DFT results

When an Al atom (bonded to 3 Cl, and to O of the surface) of intact adsorbed AlCl3 on bare MgO(100) (coverage 0.71 per nm²) is calculated with PBEsol ΔSCF on r2SCAN+rVV10 geometries (remark: not checked against measurements), the core-level Al 2p3/2 binding-energy shift (relative to Al bonded to 3 Cl in gaseous AlCl3) is -3.31 eV.
We ran PBE0-D3(BJ) on the gas-phase reaction PEt3 → PHEt2 + C2H4 (remark: not checked against measurements) and found that its reaction enthalpy at 298 K is 128.6 kJ/mol and its reaction entropy at 298 K and 1 bar is 164 J/(mol K).
We ran r2SCAN on Cr at an interstitial site (Cr_i) in HfZrO4 (Pc) (ordered alloy, lowest-energy configuration along the migration path) (remark: a rival form or path lies close; the supercell may bias an open shell's anisotropy; not checked against measurements) and found that its lowest principal value of the elastic dipole (positive if it expands the crystal) (charge 0) is 13.4 eV, its middle principal value of the elastic dipole (positive if it expands the crystal) (charge 0) is 15.1 eV and its highest principal value of the elastic dipole (positive if it expands the crystal) (charge 0) is 17.3 eV.
When Ru(CO)2⁻ formation from gaseous Ru(CO)2(N2) by electron-induced dipolar dissociation with loss of N2⁺ is calculated with PBE0-D3(BJ)//ωB97X-D3(BJ) (remark: not checked against measurements), the thermochemical threshold energy at 0 K is 15.27 eV.
We ran r2SCAN+rVV10 on rescaled rev-vdW-DF2 geometries on a single cobalt solute atom on a substitutional site 2.4 Å below the (111) surface of aluminum (remark: the same calculation in rev-vdW-DF2 missed its lab check on pure metals; a lower magnetic state may have been missed) and found that its substitution energy (Co taken from ferromagnetic solid Co, Al returned to solid Al) is -0.24 eV.
When gaseous InCl2(OAc) is calculated with PBE0-D3(BJ), the In-Cl distance (centre to ligand) is 2.300 Å, the In-O distance (centre to ligand) is 2.170 Å, the intrinsic atomic orbital charge on the central In is 1.16 e and the Bader charge on the central In is 1.76 e.
When the etch step (*O)3SiF + HF(g) → (*O)2SiF2 + *OH (HF breaking the Si-O back bond) on OH-covered amorphous SiO2 (4.1 nm⁻²) (Si site with initial d(Si–F) = 1.58 Å and d(Si–O) = 1.60, 1.61, 1.63 Å, 1.45 nm² supercell) is calculated with HSE06-D3(BJ)//r2SCAN+rVV10 (remark: r2SCAN+rVV10 missed its lab check on barriers; one patch of a glass that a learned potential made; one site of one small amorphous model; the reference surface relaxed to a lower form; the surface is metastable, as it has a lower form), the activation barrier (from the adsorbed state) is 1.31 eV, the transition-state energy (relative to the separated reactants) is 0.90 eV and the reverse barrier is 2.21 eV.
When the aqueous conversion of [Zn(H3SiO4)2(H2O)3] (trigonal bipyramidal, singlet, ligand bound by 2 O, protonated at O ×6) to [Zn(H3SiO4)2(H2O)2] (tetrahedral, singlet, ligand bound by 2 O, protonated at O ×6) (balanced by liquid water; ligand, in any protonation state: silicate) is calculated with PBE0-D3(BJ)/SMD//B3LYP-D4 with no outer waters (remark: not checked against measurements), the standard Gibbs energy change at 25 °C is -2.4 kJ/mol.